Calculations on InMe3 adsorbed on Ge(111), with one Cl on each top Ge atom (coverage 0.80 per nm², intact) with ωB97M-V//r2SCAN+rVV10 (remark: not checked against measurements) yield an E_ads (negative for stable adsorption) of -0.46 eV.

Calculations on pyridine(ads) on the bare (0001) facet of Re (adsorbed without dissociation, 0.95/nm²) with r2SCAN+rVV10 yield a surface deformation energy of 0.14 eV, a molecular deformation energy on adsorption of 1.28 eV, an E_int between the deformed adsorbate and surface of -4.06 eV and a dispersion component of the adsorption energy from the nonlocal correlation functional of -0.74 eV.

With HSE06 ΔSCF on r2SCAN+rVV10 geometries, we obtain for a C atom (in CHO2; bonded to H and 2 O) of the adsorbed product of the step OH* + HCOOH → O2CH* + H2O on rutile SnO₂(110) hydroxylated to 4.7 terminal OH and 4.7 bridging OH per nm² (surface coverage 0.78 nm⁻²) (remark: its lab check passed, but had no case like this; the product may have lower forms; less sure, as electrons probably drifted into a level that the hole pulls down) a C 1s binding energy (referenced to the vacuum level of the adsorbate-free surface, calibrated to one measured line) of 294.25 eV.

Calculations on a single O atom inserted into amorphous Ta₅₀Si₂₀N₃₀ (mean over sampled cells, zero-point vibrations neglected) with RPBE on rescaled r2SCAN geometries (remark: not checked against measurements; a most stable site has a host atom moved to another place, and a lower one may have been missed; the glass itself settled at a site, which makes this unsure; a site's energy may be too low, if the glass itself settled; for H in metallic glasses such barriers are mostly above the measured ones; a learned potential made the glass) yield an E_a for diffusion of 2.30 eV.